First-principles data

a-SiOCN containing 11 at.% H (Si40O40N18C10H14 cell), reaction Si-C + HBr → Si-Br + H-C of one molecule with one Si-C bond, local environment of one typical 1.88 Å bond: 2 O, 1 N and 1 C around the attacked Si, 2 H and 2 Si around the departing C, with angles of 106°, 106° and 129° to the bond at the latter by PBE0-D3(BJ) on r2SCAN+rVV10 geometries (remark: barely checked against measurements; the glass is a bond-switching model; probably about 0.2 eV too low, to judge by coupled cluster on molecules) → saddle-point energy (isolated molecule + pristine glass taken as zero) 1.62 eV, barrier height from the molecule's lowest-energy configuration adjacent to the bond 2.23 eV
reaction Ru(acac)2(CO)2* → Ru(acac)2(CO)* + CO* on Ru(0001) precovered with 5.0 CH3 per nm², 1.59 nm² cell, acac: acetylacetonate by rev-vdW-DF2 (remark: this method missed its lab check on clean surfaces' barriers; any barrier to entering the layer is left out) → TS energy vs. gas-phase reactant -1.30 eV
F⁻/NH4⁺-driven aqueous cleavage of the Si-N bond in the SiO_xN_y model cluster Si(OSiH3)(NH2)2-NHSiH3, 3 extra explicit H2O, [preassociated etchant] = 1 M, associative mechanism by r2SCAN-D4/SMD//B3LYP-D4 (remark: this method missed its lab check) → Gibbs free energy of the product complex relative to the separated reactants at 25 °C -44.5 kJ mol⁻¹
NiAl(110) (clean surface), surface Al atom (bonded to 6 Ni and 2 Al, and to Cl of the adsorbate; 0.1 Å above the adsorbate-free surface's top heavy atom) beside intact adsorbed WOCl4, coverage 1.08 × 10¹⁴ cm⁻² by PBEsol ΔSCF on r2SCAN+rVV10 geometries (remark: its lab check passed, but had no case like this; partly dissociated, with a bond stretched by over 18%) → aluminum 2p3/2 core-electron binding energy shift (ΔCEBE) from the same level in the substrate 0.37 eV
tetragonal MoSi2 [I4/mmm], decohesion at a (001) layer of oxygen atoms substituting for silicon, C11b structure, 2.44 O per nm² or 1 per 4 primitive cells of the plane, charge-neutral cell, cleaved between atomic planes 1.33 Å apart, Si-terminated on both sides by PBEsol on rescaled r2SCAN geometries (remark: not checked against measurements) → segregation energy per O atom from the bulk to the relaxed fracture surface (negative for an embrittler) -4.60 eV, relative shift of the relaxed separation work from the pure-crystal value -34.3 %, relaxed work of separation W_sep (both surfaces combined) 3.47 J/m²
V2AlC [P63/mmc], Ge on Al's site by optB86b-vdW on r2SCAN geometries (remark: not checked against measurements) → Ge impurity formation energy, referenced to bulk Ge and bulk Al 0.01 eV
Ca-doped wurtzite ZnO with Ca on 25% of cation sites, (0001) film, equibiaxial strain +2%, one SQS realization, cell contents Zn36Ca12O48 by r2SCAN+rVV10 → cell volume divided by the number of cation sites 25.84 Å3, unit-cell c/a ratio 1.469, mean internal coordinate u 0.4093, average in-plane normal stress, (σ_1 + σ_2)/2, tension positive 2.8 GPa
monoclinic (P21/c) HfO2 with Be on 3.12% of the cation sites and compensating vacancies on 1.56% of the O sites, clamped to the polar phase's (111) plane at +2% biaxial strain, in its own lowest orientation, one quasi-random Hf31BeO63 cell by LDA (remark: not checked against measurements) → energy above the polar Pca2_1 film -25.3 meV per formula unit
amorphous indium tungsten oxide (In:W = 14:1 in atomic ratio) with interstitial hydrogen, structure 4, 156 atoms per cell by HSE06 (remark: a learned potential made the glass; not checked against measurements; the RPA puts such levels lower in energy; the trap may ionise in a larger cell) → trap depth below E_C of the (+1/-1) level, with the energetically preferred site taken for each charge -0.69 eV
(Mg, Nb)-codoped t-ZrO2 (P42/nmc) with dopants on 6.25% and 12.5% of cation sites, respectively, fully relaxed, single Zr26Nb4Mg2O64 SQS by PBEsol (remark: not checked against measurements) → shortest lattice parameter of the pseudocubic cell 5.044 angstrom, intermediate axis length of the pseudocubic unit cell 5.056 angstrom, long-axis lattice parameter of the pseudocubic cell 5.187 angstrom
TaN [P-62m], Sn migration by the interstitial mechanism by r²SCAN (remark: not checked against measurements) → migration barrier E_m (∥ [001]) 3.51 eV, upper limit on the migration energy for diffusion in all three dimensions 4.15 eV
gaseous GaCl2(NiPr2), name: dichloro(diisopropylamido)gallium by ωB97X-D3(BJ) → zero-point vibrational energy 5.426 eV
rhombohedral LaAlO3 [R-3c], Hf_Al-Si_Al, charge +2, C1 symmetry, atom: the defect's Si, with 6 O as neighbours by r²SCAN → Einstein wavenumber ν̃_E in the stiffest direction with the remaining atoms held fixed 534 cm-1, single-atom vibrational frequency along the axis of intermediate stiffness with all other atoms frozen 481 cm-1, single-atom vibrational frequency in the softest direction with all other atoms frozen 473 cm-1
HfZrO4 [Pc], Ta on Hf's site, polar orthorhombic phase, Hf and Zr in alternate (001) planes, charge -2, spin 1/2, about C1 symmetry by r2SCAN on HSE06 geometries (remark: this charge is never the stable one) → total hafnium spin population 0.11 electrons, total oxygen spin population 0.26 electrons, total tantalum spin population 0.57 electrons, total zirconium spin population 0.06 electrons
single Mo adatom on Au(111) with both in-plane lattice constants reduced by 3% by transition-state theory on RPBE with r2SCAN+rVV10's prefactor (remark: not checked against measurements; the adatom is metastable, as it's lower once it enters or rearranges the surface; only a scale, as the barrier is under 3 kT) → jump rate per path along the easiest diffusion direction at 25 °C 7.2e+11 s⁻¹, jump rate per path along the easiest diffusion direction at 100 °C 8.7e+11 s⁻¹, jump rate per path along the easiest diffusion direction at 250 °C 1.1e+12 s⁻¹, jump rate per path along the easiest diffusion direction at 400 °C 1.2e+12 s⁻¹
gas-phase dissociative electron attachment e⁻ + CoCp(SMe2) → Co(SMe2)⁻ (rearranged) + Cp by r2SCAN-D4//ωB97X-D3(BJ) (remark: not checked against measurements) → thermodynamic threshold energy at 0 K 1.94 eV
NaCl-type Zn0.67Mg0.33O with Ca substituting 8.33% of the cations, fully relaxed, single Zn28Mg16Ca4O48 SQS by r2SCAN+rVV10 → Bader charge of Zn (average) 1.31 e, Bader charge of Mg (average) 1.75 e, Bader charge of Ca (average) 1.50 e, Bader charge of O (average) -1.47 e
trigonal V2N [P-31m], tantalum diffusing by the vacancy mechanism, on the V sublattice, in a pair with one V vacancy by PBEsol on r2SCAN geometries (remark: not checked against measurements; activation energies built on it missed their lab check) → migration energy in the (001) plane 2.88 eV, upper limit on the migration energy for diffusion in all three dimensions 2.95 eV, highest saddle-point energy for solute jumps, relative to the most stable solute–vacancy pair 2.56 eV
Si at the Σ11 (332)[1-10] symmetric tilt grain boundary in bcc W, substituting on the most compressed W site, one solute atom per 0.94 nm² by r²SCAN (remark: this method missed its lab check) → impurity segregation energy with respect to the substitutional position in bulk W (negative = attractive) -0.61 eV
trigonal Nb2N [P-31m], tin diffusing by the vacancy mechanism, Nb-site species + V_Nb pair, chemical-potential range cut off by elemental precipitation or spontaneous vacancies, stability against other compounds not imposed by optB86b-vdW on r2SCAN geometries (remark: the same calculation in r2SCAN missed its lab check; diffusion in real samples may be far faster) → Q with thermal equilibrium vacancies (Nb-rich limit) 5.90 eV, Q with thermal equilibrium vacancies (N-rich limit) 4.32 eV
TaBr5* + Al* → TaBr4* + AlBr* at the Al-terminated (110) facet of Al3Ta with 17.2 Al per nm² already preadsorbed, 1.4 nm² surface supercell by RPBE//rev-vdW-DF2 (remark: the saddle has no imaginary mode on a rigid slab) → transition-state energy relative to the separately adsorbed reactants 0.38 eV
InGaAs2, recoil event initiated on the arsenic sublattice, CuAu-ordered ZB, first shell 2 Ga and 2 In, 144 atoms per supercell, 0 K, recoil direction [1 -0.47 -0.69], 56° off the closest bond, b = 1.2 Å from the In atom 4.8 Å downstream by r2SCAN molecular dynamics (remark: not checked against measurements) → total formation energy of the relaxed defects left by a recoil of 13.1 eV 6.19 eV, total formation energy of the relaxed defects left by a recoil of 14.3 eV 5.55 eV
isolated Ga atom dissolved in a-SiO2 (OH:Si = 1:6), q = +2, E_F = E_g/2 above the VBM, average of the lowest-energy sites of all cells by r²SCAN (remark: not checked against measurements; the glass is a bond-switching model) → solution energy with respect to elemental bulk Ga 3.40 eV, solution energy relative to a free Ga atom 0.57 eV
reaction TiCpCl2* → TiCpCl* + Cl* on Si/Ti-terminated Ti5Si3(0001) by harmonic transition-state theory on rev-vdW-DF2 (remark: this method missed its lab check on barriers; the program warned about an electronic state; an adsorbate's ring lies on the surface, and has nearly left its metal) → lg(k_fwd/s⁻¹) at 200 °C 8.7, lg(k_fwd/s⁻¹) at 300 °C 9.4, lg(k_fwd/s⁻¹) at 400 °C 9.9